Computed values

Compound	Space group	Case	Functional	Remark	top zone-centre optical mode [cm-1]
Sc2LuN	R-3m, #166	-	HSE06 hybrid DFT	without LO-TO splitting	441
Zn4CdSe4Te	Cm, #8	-	DFT (PBEsol)	without LO-TO splitting	220
Zn2AuMgSe4	I-42m, #121	+1.2% (001) biaxial strain	HSE06 hybrid DFT	without LO-TO splitting	270
Cu2AgSbTe4	I-42m, #121	under 6 GPa	r2SCAN meta-GGA	without LO-TO splitting	213
PbSe2	I4/mcm, #140	under uniaxial strain of +1.5% in the [100] direction, other dimensions fixed	r2SCAN meta-GGA	without LO-TO splitting	268
Sr4Te3	R-3m, #166	uniaxial strain ε = -1% along [11-20]	DFT (PBEsol)	without LO-TO splitting	150
BVO4	I-4, #82	-	HSE06 hybrid DFT	without LO-TO splitting	1125
Ge3H12GaN	R3m	-	vdW-DF2	without LO-TO splitting	2106
Ga4AlP3As2	R3m	-	PET-MAD-S 1.6 (machine-learned potential)	without LO-TO splitting	445
CaHOF	R3m, #160	-0.8% (0001) biaxial strain	vdW-DF3-opt2	without LO-TO splitting	3491
CdLi2SiSe2STe	Cm, #8	+2.4% (001) biaxial strain	r2SCAN meta-GGA	without LO-TO splitting	480
Al3P2Sb	P-4m2	-	PET-MAD-S 1.6+D3(BJ) (machine-learned potential)	without LO-TO splitting	456